## Zn3WN4 (P-43m)
derived from a calculation of effective masses (r²SCAN on LDA's structure, without spin-orbit coupling) results
⟨m*⟩(heavier carrier)/⟨m*⟩(lighter carrier): 1.24

## BaTeO3 (Ama2)
DFT (r2SCAN) results
⟨m*⟩(heavier carrier)/⟨m*⟩(lighter carrier): 1.20

## CsCaICl2 (#63)
r²SCAN+rVV10 results
⟨m*⟩(heavier carrier)/⟨m*⟩(lighter carrier): 1.35